Q: What does HSE03 give for Mo5Ta2C3N4 (#187)?
A: The density of states within about 0.4 eV of the Fermi level is 0.337 states/eV per atom.

Task: estimate the GGA-PBEsol result for a Ti atom occupying a Nb lattice site in ordered Ta0.5Nb0.5 (#227) (sublattice concentration 1/16).
Answer: density of states within about 0.4 eV of the Fermi level 1.390 states/eV per atom

Task: estimate the r²SCAN-L result for a Se atom occupying a S lattice site (site 1 of 2) in Y4CS3 (#139) (sublattice concentration 1/12).
Answer: density of states within about 0.4 eV of the Fermi level 0.309 states/eV per atom

Task: estimate the OFR2 result for AgAuZrMg (#216).
Answer: density of states within about 0.4 eV of the Fermi level 0.486 states/eV per atom

Q: What does r²SCAN+SOC give for Re substituting for Sc in rock-salt ScSe (Fm-3m) (1 in 16)?
A: The density of states within about 0.4 eV of the Fermi level is 0.561 states/eV per atom.

Q: What does r²SCAN give for Ir substituting for Si in YSi2 (P6/mmm) (3.12% Ir)?
A: The density of states within about 0.4 eV of the Fermi level is 0.452 states/eV per atom.

Q: What does GGA-PBEsol give for neutral interstitial Si in Pt3TiCa2Si4 (#115) (30-atom supercell)?
A: The density of states within about 0.4 eV of the Fermi level is 0.472 states/eV per atom.

Task: estimate the DFT-LDA result for NiCo5Mn6 (#71).
Answer: density of states within about 0.4 eV of the Fermi level 0.894 states/eV per atom, spin polarisation near the Fermi level 60.28 % and largest spin moment on one atom 3.158 μB

Q: What does GGA-PBEsol give for a neutral Sn-site vacancy in SnNi9Hf2 (#123) (48-atom supercell)?
A: The density of states within about 0.4 eV of the Fermi level is 0.840 states/eV per atom.

Task: estimate the HSE12s result for a Sc atom occupying an Y lattice site (next to 1 As, 2 P and 3 Te) in Y8AsP3Te4 (#166) (sublattice concentration 1/16).
Answer: density of states within about 0.4 eV of the Fermi level 0.321 states/eV per atom

Q: What does r²SCAN give for a Fe atom occupying a Co lattice site (site 1 of 3) in AgCo4Ir3 (#10) (sublattice concentration 1/16)?
A: The density of states within about 0.4 eV of the Fermi level is 0.876 states/eV per atom, the spin polarisation near the Fermi level is -53.44 %, the net spin moment of the cell is 39.71 μB and the largest spin moment on one atom is 3.257 μB.

Task: estimate the GGA-PBEsol result for Cu3Ni2Y2 (#12).
Answer: density of states within about 0.4 eV of the Fermi level 0.603 states/eV per atom

Q: What does MS2 give for InIrO4 (#13)?
A: The density of states within about 0.4 eV of the Fermi level is 0.700 states/eV per atom.

Q: What does GGA-PBEsol give for Ba2MgAu (R3m)?
A: The density of states within about 0.4 eV of the Fermi level is 0.946 states/eV per atom.

Task: estimate the MS-B86bl result for As3S2 (C2/m).
Answer: density of states within about 0.4 eV of the Fermi level 0.367 states/eV per atom

Task: estimate the GGA-PBEsol result for Ni2Mn (#141).
Answer: density of states within about 0.4 eV of the Fermi level 0.988 states/eV per atom, spin polarisation near the Fermi level 30.42 %, shear modulus (Hill average) 94.76 GPa, Young's modulus (Hill average) 244.2 GPa, elastic constant C11 265.5 GPa and elastic constant C12 168.6 GPa